Computed values

CaHfO8V2 (I-4m2, #119) was studied in GGA-PBEsol (remark: without LO-TO splitting), where its highest zone-center phonon equals 908 cm-1.
AuTi3 (P4/mmm, #123) ((001) biaxial strain, ε = +1%) was studied in EAM (force field) (remark: doubtful: it relaxed to a cell whose proportions differ from the given one's by over 8%; without LO-TO splitting), where its highest zone-center phonon equals 257 cm-1.